- CuS2 [R-3m], neutral S-on-Cu antisite, 24-atom cell, Cu-rich: PET-OMAD-S (machine-learned potential) E<sub>form</sub> 2.41 eV
- Mg<sub>2</sub>CdHgTe<sub>4</sub> [I-4, #82], Mg<sub>i</sub> (q = 0), 32-atom cell, from the pure elements: vdW-DF-cx (remark: doubtful: it includes the strain energy of another functional's geometry) E<sub>form</sub> -0.64 eV
- Zr<sub>8</sub>Ga<sub>4</sub>CN<sub>3</sub> [P-3m1, #164], Vac<sub>N</sub> (q = 0) (site 1 of 2), 48-atom cell, from the pure elements: HSE06 hybrid DFT (remark: doubtful: it includes the strain energy of another functional's geometry) E<sub>form</sub> 4.50 eV
- GdFe<sub>5</sub> [P6/mmm, #191], Vac<sub>Fe</sub> (q = 0) (8-fold site), 36-atom cell, Fe-rich: r2SCAN meta-GGA (remark: doubtful: it includes the strain energy of another functional's geometry) E<sub>form</sub> 1.90 eV
- Cd<sub>2</sub>SnBr<sub>6</sub> [C2/m, #12], Vac<sub>Sn</sub> (q = 0), 36-atom cell, from the pure elements: HSE06+D3(BJ) (remark: doubtful: it includes the strain energy of another functional's geometry) E<sub>form</sub> 1.86 eV
- ordered Sn<sub>0.0625</sub>Ge<sub>0.5625</sub>Si<sub>0.375</sub> [R3m, #160], Sn<sub>Si</sub> (q = 0) (site 5 of 6), 48-atom cell, from the pure elements: r2SCAN meta-GGA E<sub>form</sub> 0.20 eV
- Hf<sub>2</sub>NbC<sub>3</sub> [I4/mmm, #139], Nb<sub>Hf</sub> (q = 0), 30-atom cell, from the pure elements: DFT-LDA (remark: doubtful: it includes the strain energy of another functional's geometry) E<sub>form</sub> 0.98 eV
- Ca<sub>8</sub>As<sub>5</sub>Se [I-4, #82], C<sub>i</sub> (q = 0), 28-atom cell, from the pure elements: PET-OMAD-S (machine-learned potential) E<sub>form</sub> 2.73 eV
- Sn<sub>3</sub>S<sub>2</sub>Se<sub>4</sub>, Se<sub>Sn</sub> (q = 0) (next to 4 S and 2 Se) in a sheet, 27-atom cell, from the pure elements: GGA-PBEsol E<sub>form</sub> 1.86 eV
- orthorhombic Hg3SSeTe [Imm2], neutral V_Hg (next to 2 Se and 2 Te), 30-atom supercell, referenced to the pure elements: r²SCAN+D4 E<sub>form</sub> 1.31 eV
- Li2MgMnF6 [R3], neutral Mn-on-Mg antisite, 40-atom cell, from the pure elements: GGA-PBEsol E<sub>form</sub> 3.97 eV
- Mg4NiCu2 [R-3m], neutral Cu interstitial, 28-atom cell, from the pure elements: HSE06 hybrid DFT (remark: doubtful: it includes the strain energy of another functional's geometry) E<sub>form</sub> -0.32 eV